Calculated properties

## Rh5Sn in Cmmm, orthorhombic, neutral rhodium monovacancy (V_Rh) (site 1 of 3), 36-atom cell
BEEF-vdW results
D(E) averaged from about 0.4 eV below to about 0.4 eV above EF: 1.274 states/eV per atom

## 4Hb-TaSe2 in P63/mmc, Sn substituting for Se (site 2 of 2), 1 in 24
r2SCAN+D3(BJ) results
D(E) averaged from about 0.4 eV below to about 0.4 eV above EF: 0.510 states/eV per atom

## Ta3Pd2 in I4/mmm, tetragonal, gold-for-palladium substitution (Au_Pd), 5.56% Au
PBEsol results
D(E) averaged from about 0.4 eV below to about 0.4 eV above EF: 0.717 states/eV per atom

## ordered PtS0.25SeTe0.75 in Pm, monoclinic
r2SCAN+rVV10 results
D(E) averaged from about 0.4 eV below to about 0.4 eV above EF: 0.284 states/eV per atom

## TaRh in P4/nmm, tetragonal
HSE06 results
D(E) averaged from about 0.4 eV below to about 0.4 eV above EF: 0.637 states/eV per atom

## RhCu2Al4 in Cmmm, orthorhombic, neutral copper antisite on the rhodium site (Cu_Rh), 42-atom cell
mBEEF results
D(E) averaged from about 0.4 eV below to about 0.4 eV above EF: 0.215 states/eV per atom

## Hf6FeGe2 in P31m
PBEsol results
D(E) averaged from about 0.4 eV below to about 0.4 eV above EF: 0.951 states/eV per atom

## TaPt2Se6 in P-3m1, V substituting for Ta, 1 in 4
LDA results
D(E) averaged from about 0.4 eV below to about 0.4 eV above EF: 0.291 states/eV per atom
degree of spin polarisation around EF: 14.75 %
total spin magnetic moment of the cell: 2.241 μB
largest atomic spin magnetic moment: 1.691 μB

## Sc4BiAsSe2 in P2/m, P substituting for Se (site 2 of 2), 1 in 8
PBEsol results
D(E) averaged from about 0.4 eV below to about 0.4 eV above EF: 0.416 states/eV per atom

## AuCu5Sn4 in P1, triclinic, neutral copper self-interstitial (Cu_i), 30-atom cell
LDA results
D(E) averaged from about 0.4 eV below to about 0.4 eV above EF: 0.317 states/eV per atom

## Ba2Nb5O9 in P4/mmm, tetragonal, calcium-for-barium substitution (Ca_Ba), 1 in 4
HSE06 results
D(E) averaged from about 0.4 eV below to about 0.4 eV above EF: 0.111 states/eV per atom

## Pd9Al2Bi in P4/mmm, tetragonal
r2SCAN+D3(BJ)-ATM+SOC results
D(E) averaged from about 0.4 eV below to about 0.4 eV above EF: 0.548 states/eV per atom